Computed values

Crystal & System & Theory & Vibration angle of the defect's Li atom with respect to the c-axis [°] \\
\hline
gallium mononitride & Li on the Ga site adjacent to In on the Ga site, charge -2, Cs symmetry, local vibrational mode: the 9th highest of 9, in a phonon gap & r2SCAN & 7 \\